First-principles data

Formula; Space group; Method; Result
AmI2·2H2O; C2/c; r²SCAN; "per-atom electron population of the occupied H(1s) states 0.4; DOS-weighted average of E − E_VBM over occupied H 1s states -10.76 eV; per-atom electron population of the occupied I(5p) states 5.4; DOS-weighted average of E − E_VBM over occupied I 5p states -3.66 eV"
YRu2Al10; Cmcm; r²SCAN; "stiffness coefficient c44 76.4 GPa; stiffness coefficient c55 72.5 GPa; stiffness coefficient c66 54.9 GPa"